orthorhombic CsNa2Bi in Pmmn, No. 59, -0.5% uniaxial strain along [010] by PBEsol → density of states within about 0.2 eV of the Fermi level 0.143 states/eV per atom, energy relative to the unstrained cell 0.025 meV/atom, uniaxial stress, positive in tension -0.039 GPa
P2Te5 in C2/m by HSE06+D3(BJ) → density of states within about 0.2 eV of the Fermi level 0.060 states/eV per atom
ZrZnAg2 in I-4m2 by HSE12s → density of states within about 0.2 eV of the Fermi level 0.331 states/eV per atom, mean Fermi velocity 5.524 10⁵ m/s
trigonal Zr3VIn2C2 in P3m1, No. 156 by r2SCAN+SOC → density of states within about 0.2 eV of the Fermi level 0.384 states/eV per atom
tetragonal SrCuSn2Si in I4mm, No. 107, on the lattice of SrPtSn2Si by MS1 → density of states within about 0.2 eV of the Fermi level 0.211 states/eV per atom
antiperovskite La3InO in Pm-3m, at 0.5 GPa by MS-PBEl → density of states within about 0.2 eV of the Fermi level 0.572 states/eV per atom
trigonal ordered PbSi0.25Ge0.75 in P3m1, No. 156, -2.25% biaxial strain in the (10-10) plane by AM05 → density of states within about 0.2 eV of the Fermi level 0.150 states/eV per atom, energy relative to the unstrained cell 8.656 meV/atom, mean in-plane stress, positive in tension -1.988 GPa
tetragonal ZnZr3Ti2 in P4/mmm, No. 123, on the lattice of MgZr3Ti2 by PBEsol → density of states within about 0.2 eV of the Fermi level 1.347 states/eV per atom, Drude plasma energy (mean over directions) 3.678 eV, Drude plasma energy (in the basal plane) 3.987 eV, Drude plasma energy (along c) 2.966 eV, resistivity times mean free path, ρλ (mean over directions) 11.35 10⁻¹⁶ Ω m², resistivity times mean free path, ρλ (in the basal plane) 8.996 10⁻¹⁶ Ω m²